r²SCAN run on one Sn atom incorporated in the a-SiC:H network with 42% H, charge state +1, ground-state site in each structural model, averaged over models (remark: this method missed its lab check; the glass is a bond-switching model) finished: shortest Sn–X distance (X = any atom) = 2.07 angstrom